First-principles data

Compound & Symmetry & Theory & Distance to the next valence band [eV] \\
\hline
Tl$_3$Nd$_2$AcTe$_6$ & C2/m & r²SCAN+rVV10 & 0.86 \\
C10H7F3N2O2 & P21 & r²SCAN+rVV10 & 0.19 \\
HgCd$_4$S$_5$ & R3m & r²SCAN+rVV10 & 0.00 \\
elpasolite CLLC & - & r²SCAN+rVV10 & 0.00 \\
Ba$_4$Zn$_3$F$_{14}$ & P$\bar{6}$2m & r2SCAN meta-GGA & 0.00 \\
CsSc(CO$_3$)$_2$ & C2/c & r2SCAN meta-GGA & 0.00 \\
CuInZrS3 & Cmcm & r2SCAN meta-GGA & 0.16 \\
LiLaGeO$_4$ & Pbcn & r2SCAN meta-GGA & 0.00 \\
Y$_2$O$_2$(O$_2$) & C2/m & r2SCAN meta-GGA & 0.06 \\
I-copper tungsten selenide & - & r²SCAN+rVV10 & 0.00 \\
WMoSe$_4$ & P$\bar{6}$m2 & r²SCAN+rVV10 & 0.35 \\
CaBeSi$_2$O$_6$ & C2/c & r2SCAN meta-GGA & 0.00 \\
CsYBe$_2$Br$_8$ & R$\bar{3}$ & r²SCAN+rVV10 & 0.00 \\
rhombohedral lanthanum actinium arsenide LaAcAs2 & R-3m & r²SCAN+rVV10 & 0.00 \\
Y$_4$Si$_3$S$_{12}$ & R3c & r2SCAN meta-GGA & 0.00 \\
Tl$_3$Er$_2$ScTe$_6$ & C2/m & r²SCAN+rVV10 & 0.91 \\
RbPb$_2$LaCl$_8$ & Pmmm & r²SCAN+rVV10 & 0.09 \\
C$_{16}$H$_{14}$CaO$_8$ & C2/c & r²SCAN+rVV10 & 0.00 \\
Ba$_2$La$_2$MgTi$_3$O$_{12}$ & P$\bar{3}$ & r2SCAN meta-GGA & 0.00 \\
Cs2NaSbCl6 double perovskite & - & r²SCAN+rVV10 & 1.23 \\
Os$_2$Ge$_3$ & Pbcn & r2SCAN meta-GGA & 0.03 \\
C$_{18}$H$_{12}$Cl$_2$N$_2$O$_4$ & P$\bar{1}$ & r²SCAN+rVV10 & 0.77 \\
RbAgTiBr6 & P312 & r²SCAN+rVV10 & 0.00 \\
BaAgAuGeSe$_4$ & C2 & r²SCAN+rVV10 & 1.51 \\
C6H22Cl4N2Sn & P-1 & r²SCAN+rVV10 & 0.25 \\
Cs2AuHCl6 & I4/mmm & r²SCAN+rVV10 & 0.00 \\
PtCs$_{2}$Cl$_{4}$F$_{2}$ & I4/mmm, tetragonal & r²SCAN+rVV10 & 0.07 \\
Ra$_3$Ti$_2$S$_7$ & I4/mmm & r²SCAN+rVV10 & 0.00 \\
lanthanum formate & R3m & r2SCAN meta-GGA & 0.00 \\
Rb2Al2V2O9 & P-1 & r2SCAN meta-GGA & 0.01 \\
zinc pyrophosphate & P$\bar{1}$ & r2SCAN meta-GGA & 0.33 \\
Sr$_4$HfZr$_3$O$_{12}$ & P$\bar{1}$ & r2SCAN meta-GGA & 0.00 \\